Calculated properties

When gaseous BMe2(CH2SiMe3) (name: dimethyl(trimethylsilylmethyl)borane) is calculated with binary-encounter-Bethe (BEB) theory on G0W0 levels//ωB97X-D3(BJ) (remark: this method missed its lab check), the maximum total EI cross section is 24.8 Å². We ran DFT (r2SCAN) on an As-on-Al substitution in sapphire (Al2O3) (net spin 1 μB at charge +1 and 0 μB at charge 0) (remark: one charge is never the lowest (negative U); this method missed its lab check) and found that its (0/+1) level relative to the valence band maximum is 2.66 eV and its (0/+1) level's depth below the conduction band minimum is 4.49 eV. When sphalerite-type Al0.75Sc0.25N with 4.17% Hf occupancy of the cation sites and 4.17% C occupancy of the anion sites (stress-free, one quasi-random Al34Sc12Hf2C2N46 cell) is calculated with DFT-PBEsol (remark: not checked against measurements), the unit-cell edge length a is 4.525 Å. When an MFM capacitor at V = 0 (film: Pca21 Hf0.5Zr0.5O2 (001), both electrodes: W (110)) (8 cation planes thick, ordered alloy, bcc W strained to fit the film, abrupt single-domain model, polarization counted from cubic fluorite, with Mo in place of all the outermost cations and 1 O added for each outermost cation at its top interface, polarized away from the top interface, at the interface that the polarization points toward) is calculated with r2SCAN+rVV10 (remark: not checked against measurements), the areal density of Hf(film)–W(electrode) contacts is 15.1 per nm², the minimum d(Hf–W) across the interface (film Hf, electrode W) is 2.86 Å and the average Hf(film)–W(electrode) contact distance is 3.32 Å. We ran harmonic transition-state theory on RPBE//rev-vdW-DF2 on the loss of one H atom from adsorbed CH2N(CH2)CH2 to the Pt(111) surface, leaving CH2N(CH)CH2* and H* and found that its log10 of the rate constant of the forward reaction in s⁻¹ at 200 °C is -3.8, its log10 of the rate constant of the forward reaction in s⁻¹ at 300 °C is -0.9, its log10 of the rate constant of the forward reaction in s⁻¹ at 400 °C is 1.2 and its lg(k_rev/s⁻¹) at 300 °C, site-normalised, unit coverages is 6.7. When (CH3)2NNH2(ads) → CH3N(CH2)NH2(ads) + H(ads) on Rh(111) at a CH2CHCH2 precoverage of 3.0 nm⁻² (1.01 nm² cell) is calculated with harmonic transition-state theory on RPBE//rev-vdW-DF2 (remark: the barrier may be too high, as the path starts above the reactants' lowest state; the layer rearranges into a higher form than its reference, and a lower one may exist; may be too fast, as any rise to the separated fragments isn't counted; the reactant is unbound in this method, so this means little), the log10 of the rate constant of the forward reaction in s⁻¹ at 200 °C is 2.2, the log10 of the rate constant of the forward reaction in s⁻¹ at 300 °C is 4.1 and the log10 of the rate constant of the forward reaction in s⁻¹ at 400 °C is 5.5. When a Si dangling bond (backed by two Si and one Ge, a centre of the Pb family) near the interface of SiO2 on Si0.5Ge0.5(001) with the in-plane lattice parameter of the Si0.5Ge0.5 fixed to that of Si (0.9 Å into the Si0.5Ge0.5 from interface 1, total charge 0, reaction: Si-H + H′2 → Si-H′ + HH′) is calculated with HISS + transition-state theory with a kT/h prefactor (remark: one path at one site in one model; the products have a lower arrangement; the same calculation in HSE06 missed its lab check), the log10 of the ZPE-corrected reverse rate constant in s⁻¹ at 125 °C is -19.5 and the log10 of the ZPE-corrected reverse rate constant in s⁻¹ at 400 °C is -6.0. We ran r2SCAN+rVV10//rev-vdW-DF2 on the reaction AlH(N(CH3)2)2* → Al(N(CH3)2)2* + H* on Al-terminated Ni2Al3(10-11) (remark: this method puts whole depositions too far uphill) and found that its reaction energy for separately adsorbed reactants and products is 0.30 eV.